Calculated properties

We ran G0W0@ωB97X-D3(BJ)//ωB97X-D3(BJ) on gaseous OsH (name: osmium monohydride) (remark: not checked against measurements) and found that its E_B of occupied level 1 (numbered from the HOMO, degenerate levels grouped) is 7.5 eV, its E_B of occupied level 2 (numbered from the HOMO, degenerate levels grouped) is 8.0 eV, its E_B of occupied level 3 (numbered from the HOMO, degenerate levels grouped) is 9.2 eV, its E_B of occupied level 4 (numbered from the HOMO, degenerate levels grouped) is 9.6 eV, its E_B of occupied level 5 (numbered from the HOMO, degenerate levels grouped) is 10.3 eV and its E_B of occupied level 6 (numbered from the HOMO, degenerate levels grouped) is 12.3 eV.
We ran HSE06 + transition-state theory with a kT/h prefactor on model 2 of the a-HfO2/a-SiO2 interface with a nearby oxygen vacancy (1.2 Å into the amorphous SiO2 from interface 1, total charge 0, reaction: Si-Si + H2O → Si-OH + H-Si) (remark: one path at one site in one model; not checked against measurements) and found that its log10 k_f (k_f in s⁻¹, ZPE-corrected) at 125 °C is -12.4, its log10 k_f (k_f in s⁻¹, ZPE-corrected) at 400 °C is -1.8, its common logarithm of the zero-point-corrected back-reaction rate in s⁻¹ at 125 °C is -14.2 and its common logarithm of the zero-point-corrected back-reaction rate in s⁻¹ at 400 °C is -2.9.
When near-interface O vacancy in HfO2/Ge(001) (3.5 Å into the amorphous HfO2 from interface 2, the lower (001) face of Ge against HfO2, at a site bonded to 3 Hf) is calculated with DFT-r2SCAN (remark: one site in one model; shallow levels aren't counted; a lower structure may be missing), the stable charge state throughout the Ge band gap is 2 e.
When equiatomic iron-cobalt (CoFe) (space group Pm-3m) (in shear on (112) along [-1-11], other stresses relaxed) is calculated with DFT-PBEsol, the E_strain at shear strain γ = 1.4% is 0.5 meV/atom, the E_strain at shear strain γ = 3.5% is 2.9 meV/atom, the E_strain at shear strain γ = 7% is 10.8 meV/atom, the E_strain at shear strain γ = 10.5% is 22.8 meV/atom, the E_strain at shear strain γ = 14% is 37.2 meV/atom and the E_strain at shear strain γ = 17.5% is 52.6 meV/atom.
We ran DFT-r2SCAN on an O atom (bonded to 3 Ga; 2.46 Å from the defect) at interstitial H (charge -1; as H on metal; nearest metals Ga at 1.5 Å, Ga at 2.4 Å, Ga at 3.1 Å, Ga at 3.2 Å and Ga at 3.3 Å) in glassy Ga2O3 (remark: not checked against measurements; a learned potential made the glass; usually not the lowest form at this charge; without the cell's charged background, about 0.2 eV higher per unit of positive charge; with the core hole its sign may differ) and found that its initial-state O 1s core-level binding energy shift relative to the O average in the defect-free film is 0.51 eV and its initial-state chemical shift of the O 1s XPS binding energy from the same atom's defect-free value is -0.14 eV.
We ran binary-encounter-Bethe (BEB) theory on G0W0 levels//ωB97X-D3(BJ) on gaseous LaCl3(CO) (name: carbonyltrichlorolanthanum) (remark: not checked against measurements) and found that its peak total electron-impact ionisation cross-section is 18.7 Å² and its electron ionization (EI) cross-section peak energy is 70 eV.
We ran PBEsol ΔSCF on r²SCAN+rVV10 geometries on an N atom (in C4H13N2OSn; bonded to 2 C and Sn, and to Ga of the surface) of the adsorbed product of the step O-Sn(NMe2)3* + H2O → O-Sn(NMe2)2(OH)* + HNMe2 (earlier: Sn(NMe2)4 binds at O-H and loses NMe2 as HNMe2) on OH-terminated amorphous InGaZnO4 (6.9 OH nm⁻²) (coverage 0.86 per nm²) (remark: its lab check passed, but had no case like this; one small patch, and a learned potential made the glass; the surface is metastable, as it has a lower form; the product may have lower forms) and found that its N 1s core-level binding energy (CLBE, from the surface's pre-adsorption vacuum level, aligned to one measured peak) is 403.52 eV.
We ran harmonic transition-state theory on RPBE//rev-vdW-DF2 on the reaction Ni(tmeda)Cl2* → Ni(tmeda)Cl* + Cl* on Ni/Si-terminated NiSi(111) precovered with 5.2 CH3 per nm² (1.54 nm² cell, tmeda: tetramethylethylenediamine) (remark: DFT didn't follow the whole path; may be too fast, as any rise to the separated fragments isn't counted; may be bound too weakly, as this method favours another spin; the reactant is unbound in this method, so this means little) and found that its log10(k_f/s⁻¹) at 200 °C is -3.5, its log10(k_f/s⁻¹) at 300 °C is -0.6 and its log10(k_f/s⁻¹) at 400 °C is 1.4.
When a Zn atom (bonded to 4 O at 1.93 to 2.02 Å) in amorphous In-Ga-Zn oxide (In:Ga:Zn = 2:3:1) (defect-free, quenched sample 5) is calculated with DFT-r2SCAN (remark: such values missed their lab check; a learned potential made the glass), the ⁶⁷Zn quadrupolar coupling constant C_Q is -11.0 MHz and the EFG asymmetry parameter η is 0.67.
When the Sr_Hf–N_O center in hafnium oxide (HfO2) (space group Pca21) (charge +2, at a 3-fold site of O, C1 symmetry, atom: the defect's N, with 2 O, 3 Hf and 1 Sr as neighbours) is calculated with DFT-r2SCAN, the maximum eigenvalue of the atom's 3×3 on-site Hessian block (all other atoms frozen) is 40.9 eV/Å², the intermediate principal value of the onsite force-constant tensor Φ_ii (all other atoms clamped) is 27.5 eV/Å² and the minimum principal value of the onsite force-constant tensor Φ_ii (all other atoms clamped) is 7.02 eV/Å².
When the ligand transfer F* + SiCl3(CH3) → Cl* + SiFCl2(CH3), which hands Cl to a top Zn atom (originally bonded to 5 F) on ZnF2(110) (1.65 nm² cell) is calculated with r²SCAN+rVV10, the bond length of the newly formed Cl–Zn bond in the product state is 2.53 angstrom.
When an O atom (bonded to 2 Hf at 1.95 to 2.06 Å with an angle of 107°; 2.0 Å from the defect's centre; 3.1 Å into the amorphous HfO2 from the SiO2/HfO2 interface nearest the channel's upper face) at an O vacancy (charge +2; 4.5 Å into the amorphous HfO2 from the SiO2/HfO2 interface nearest the channel's upper face) in a stack of HfO2 on SiO2/Si(001) is calculated with PBEsol ΔSCF on HSE06 geometries (remark: atoms' shifts narrowly missed their lab check; one small model of the interface; includes a wider rearrangement of the stack; a final state kept from drawing electrons into an empty level; without the defect, a final state kept from drawing electrons into an empty level), the XPS binding-energy shift of O 1s from the same atom's defect-free value is -0.74 eV, the contribution of initial-state effects to the oxygen 1s XPS shift compared with the same atom without the defect is -0.54 eV and the contribution of final-state screening to the oxygen 1s XPS shift compared with the same atom without the defect is -0.20 eV.
We ran optB88-vdW//rev-vdW-DF2 on the reaction AlCpCl2* → AlCpCl* + Cl* on Al-terminated NiAl(100) (remark: this method puts whole depositions too far uphill; an adsorbate's ring lies on the surface, and has nearly left its metal) and found that its reaction energy E_rxn, non-interacting separate adsorbates is -0.17 eV.
When the recoil ejection of SiHF from the surface of HF-treated Si(110) (starting termination of one H per top Si, uptake of 0.8 HF per nm²) (kick along the outward normal to the group SiHF as a whole, which has 2 Si-Si bonds to the surface and whose Si lies 1.45 Å below the highest atom, 1.25 nm² cell at 0 K) is calculated with DFT-r2SCAN (remark: this method missed its lab check on differences between elements' cohesive energies), the E_removal (neutral SiHF to infinite separation, unrelaxed) is 4.73 eV.
We ran LAK on r²SCAN geometries on an O atom (bonded to 1 Ga and 3 Zn; 3.28 Å from the defect) at an O vacancy (charge +2; the missing O was bonded to 1 Ga and 3 Zn; nearest metals Ga at 2.1 Å, Zn at 2.2 Å, Zn at 2.3 Å, Zn at 2.4 Å and Zn at 3.7 Å) in amorphous ternary oxide containing gallium and zinc in a mole ratio of 1 to 1 (remark: such values missed their lab check; a learned potential made the glass; the sign means little, as η is near 1) and found that its ¹⁷O quadrupole coupling C_Q (eQV_zz/h) is 1.25 MHz.
When the Li_Ga–F_N center in gallium nitride (GaN) (charge +1, spin 1/2, about Cs symmetry, nucleus: Li with 3 N at 1.92 to 2.37 Å and 1 F at 2.07 Å, part of the defect, 2.37 Å from the atom with the most spin) is calculated with DFT-HSE06, the ⁷Li principal hyperfine coupling constant of smallest magnitude is -1.08 MHz, the ⁷Li principal hyperfine coupling constant of intermediate magnitude is -9.43 MHz and the ⁷Li A-tensor eigenvalue with the largest absolute value is -9.78 MHz.
When a Cl atom (bonded to 3 Co of the surface) of the adsorbed product of the step WCl5 → WCl4* + Cl* on bare Co(0001) (coverage 1.19 per nm²) is calculated with r²SCAN ΔSCF on r²SCAN+rVV10 geometries (remark: its lab check passed, but had no case like this; the program warned about the relaxation's electronic state; the product may have lower forms), the Cl 2p3/2 core-level binding energy relative to E_F (calibrated against one experimental peak) is 198.57 eV.
When a substitutional Ge at the Ga dangling-bond site (three N neighbours) near the interface between SiO2 and the polar faces of Al0.25Ga0.75N (0.5 Å into the Al0.25Ga0.75N from interface 1, the metal face, (0001), of Al0.25Ga0.75N against SiO2) is calculated with DFT-r2SCAN (remark: one site in one model; the defect moves or rebonds away from this site; includes a wider rearrangement of the stack; the same calculation in HSE06 missed its lab check), the E(+2/+1) − E_V, with E_V of Al0.25Ga0.75N is 1.37 eV.
We ran PBEsol on HSE06 geometries on Mn on B's site in BN (space group F-43m) (charge +2, spin 1, about Td symmetry) and found that its total net spin on boron atoms is 0.18 electrons, its total net spin on manganese atoms is 1.84 electrons and its total net spin on nitrogen atoms is -0.02 electrons.
When an In atom (bonded to 5 O at 2.05 to 2.19 Å) in amorphous In-Ga-Zn oxide (In:Ga:Zn = 1:4:1) (defect-free, quenched sample 7) is calculated with HSE06 on r²SCAN geometries (remark: such values missed their lab check, which had only other elements; a learned potential made the glass), the ¹¹⁵In C_Q is -145 MHz.
We ran DFT-r2SCAN on the nearest metal to an H on metal at interstitial H (charge -1) in amorphous indium gallium zinc oxide with an atomic ratio of In:Ga:Zn = 5:1:3 (remark: such values missed their lab check, which had only other elements; a learned potential made the glass; some sites include a lasting rearrangement of the glass; most sites probably have a lower form) and found that its site-averaged magnitude of C_Q for ¹¹⁵In (13 sites with In in that position) is 219 MHz, its smallest absolute ¹¹⁵In quadrupole coupling constant C_Q among 13 sites where the atom is In is 114 MHz, its maximum magnitude of the ¹¹⁵In quadrupolar coupling constant C_Q over 13 In sites is 358 MHz, its 1σ width of the distribution of indium-115 quadrupolar coupling (C_Q) magnitudes over 13 In sites is 83 MHz, its size of the quadrupole coupling C_Q of ¹¹⁵In, mean over the 3 sites where it's bonded to 4 O and 1 H is 229 MHz and its size of the quadrupole coupling C_Q of ¹¹⁵In, mean over the 8 sites where it's bonded to 5 O and 1 H is 217 MHz.
When the decomposition of surface-bound SiH3Cl to surface-bound SiH2Cl and H on Si-terminated IrSi(011) (b < a < c) bearing an Ir precoverage of 19.1 per nm² (1.57 nm² cell) is calculated with harmonic transition-state theory on optB88-vdW//rev-vdW-DF2 (remark: the same calculation in rev-vdW-DF2 missed its lab check on clean surfaces' barriers; an adsorbed state may be short-lived; the saddle is mainly another motion than the bond's breaking), the log10 k_b (s⁻¹ per site, unit coverages) at 300 °C is -5.7.
We ran DD-r²SCAN on the point defect Ge_Al in corundum (alumina) (net spin 1 μB at charge 0 and 0 μB at charge -1) (remark: one charge is never the lowest (negative U); such values missed their lab check) and found that its PL band width W(0 K) for electron capture by the 0 state is 0.83 eV and its full width at half maximum of the emission band at 0 K for hole capture at charge -1 is 0.75 eV.
When N at the coincidence interface of Cu(111) with Mo(110) (one solute atom per 1.11 nm², matched at 10:8 surface cells, rotated by 5.3°, Mo strained by 0.3% and -1.7%) is calculated with DFT-r2SCAN (remark: not checked against measurements; an idealized interface, with no sites tried inside the Mo), the solute trapping energy at the most stable trap site relative to an interstitial site in bulk Cu, negative if trapped is -2.25 eV.
We ran HSE06 on r²SCAN geometries on an O atom (bonded to 2 In and 2 Ga at 1.89 to 2.27 Å) in amorphous In-Ga oxide (In:Ga = 1:1) (defect-free, quenched sample 5) (remark: such values missed their lab check; a learned potential made the glass) and found that its ¹⁷O quadrupole coupling C_Q (eQV_zz/h) is -3.21 MHz.
When GaPtSc (space group Pnma) is calculated with RPBE + Boltzmann transport (remark: the same calculation in r2SCAN missed its lab check), the a-axis phonon-limited resistivity at 373 K is 29.5 μΩ-cm, the ρ_b(373 K), phonon-limited is 37.9 μΩ-cm, the electron-phonon resistivity at 373 K along [001] is 58.8 μΩ-cm and the directionally averaged electron-phonon resistivity at 373 K is 38.8 μΩ-cm.
We ran r²SCAN+rVV10 on rescaled r²SCAN geometries on He trapped at a vacancy of Ru in Ru2Al3 (space group I4/mmm) (He next to 9 Al and 5 Ru) (remark: not checked against measurements) and found that its E_b of interstitial He to the vacancy (no ZPE, E_b > 0 for attraction) is 2.79 eV and its trapping energy of interstitial helium at the vacancy (positive if trapping is favourable, including r2SCAN zero-point energy) is 2.80 eV.
When an As vacancy near the interface of Al2O3 on cation-terminated In0.5Ga0.5As(001) (4.9 Å into the In0.5Ga0.5As from interface 1, the upper cation-terminated (001) face of In0.5Ga0.5As against Al2O3, at a site bonded to 2 Ga + 2 In, Fermi level at the VBM of In0.5Ga0.5As, against grey As) is calculated with DFT-r2SCAN (remark: one site in one model; the defect moves or rebonds away from this site; not checked against measurements), the defect formation energy E_f for q = -3 is 5.15 eV.
We ran HSE06-D3(BJ)//r²SCAN+rVV10 with a ωB97M-V cluster correction on the etch step (*Ge)2(*GeH)GeBr + HCl(g) → (*Ge)2GeBrCl + *GeH2 (HCl breaking the Ge-Ge dimer bond) on Ge(100)-(2×1), with one H on each dimer atom (1.28 nm² cell) (remark: r2SCAN+rVV10 missed its lab check on barriers; a lower path may exist) and found that its ΔE‡ relative to the adsorbed reactants is 1.75 eV, its relative TS energy (separated reactants = 0) is 1.52 eV and its ΔE‡_rev is 1.47 eV.
We ran LDA on r²SCAN+rVV10 geometries on an isolated AlN(0001) slab of 7 cation planes built from the P6_3mc wurtzite phase (2×2 cell, with 3 × (OH⁻ added on the positive face and H⁺ added on the negative face), doped with 1 In for Al per 33 Å² cell, dopants in the middle layers) (remark: not checked against measurements) and found that its solution energy (taking up wurtzite InN and giving off wurtzite AlN) is 0.584 eV per In.
When HF adsorbed on a PtSi(011) slab (axes b < a < c), Si-terminated and precovered with 5.1 F per nm² (1.58 nm² cell) is calculated with rev-vdW-DF2, the q_ads (Bader) is -0.02 e, the ΔWF on adsorption is -0.03 eV and the largest harmonic frequency of the adsorbed species is 3754 cm^-1.
We ran LC-ωPBE-D3(BJ)/SMD//B3LYP-D4 on aqueous Ge-Ge bond oxidation with H2O2 as the oxidant in the GeH(GeH3)(SiH3)-GeH3 cluster used to model SiGe (3 further explicit waters, etchant at 1 mol/L, one-step oxidation) (remark: this method missed its lab check) and found that its ΔG‡ relative to separated reactants for 2 Ge-O bonds forming, Ge-Ge bond breaking and O-O bond breaking, 25 °C is 197.5 kJ/mol.